According to r²SCAN-D4/SMD//B3LYP-D4, the aqueous oxidation of the Si-Si bond of Si(SiH3)2(OH)-SiH3 (a cluster model of silicon) by H2O2 (4 further explicit waters, etchant at 1 mol/L, multistep oxidation) (remark: this method missed its lab check; the change with temperature is unreliable) has a log10 of the Eyring rate constant per bond (s⁻¹) at 80 °C and 1 M etchant of 2.0.
At the r²SCAN+rVV10 + harmonic transition-state theory on rescaled rev-vdW-DF2 geometries and vibrations level, nitrogen in-diffusion at Mo(100) (1.3 N/nm², most stable surface site → most stable subsurface site within the top 2.15 Å) (remark: the same calculation in rev-vdW-DF2 missed its lab check; run without spin, though it may be magnetic) shows a log₁₀(k/s⁻¹) at 200 °C of -31.5, a log₁₀(k/s⁻¹) at 300 °C of -23.8 and a log₁₀(k/s⁻¹) at 400 °C of -18.3.
According to r²SCAN+rVV10, RuCp2 adsorbed on bare Si0.5Ge0.5(100), with buckled dimers (p(2×2)) (0.82 intact molecules per nm²) (remark: partly dissociated, with a bond stretched by over 18%; one random arrangement of the alloy) has a shift in the local vacuum level above the surface upon adsorption of -1.38 eV.
At the G0W0@ωB97X-D3(BJ)//ωB97X-D3(BJ) level, gaseous Mg(CF3)Cl (name: chloro(trifluoromethyl)magnesium) (remark: not checked against measurements) shows a binding energy of occupied level 8, counted from the highest, with levels of like energy grouped of 19.4 eV, a binding energy of occupied level 9, counted from the highest, with levels of like energy grouped of 22.8 eV, a binding energy of occupied level 10, counted from the highest, with levels of like energy grouped of 24.5 eV, a binding energy of occupied level 11, counted from the highest, with levels of like energy grouped of 37.4 eV and a binding energy of occupied level 12, counted from the highest, with levels of like energy grouped of 39.7 eV.